When SmPd2Ga2 (space group I4/mmm) is calculated with r²SCAN, the ρ is 8.96 g/cm3, the formation energy with respect to competing phases is 26 meV atom⁻¹ and the density of states at the Fermi level is 0.67 per eV per atom.
When the (211) surface of Hf3Ge2 (space group P4/mbm, No. 127) is calculated with the study of adsorption in HSE06+D4 (starting from r2SCAN's structures), the E_ads of CO (HSE06+D4) is -2.68 eV.
We ran r²SCAN on Sc11Ga20OsO48 (space group P1) (remark: the magnetic order is undecided) and found that its net magnetic moment μ is 0.01 μB/atom.
We ran r2SCAN+U on Cr2V4O13 (space group P21/c, No. 14) and found that its bulk modulus B_0 is 48 GPa.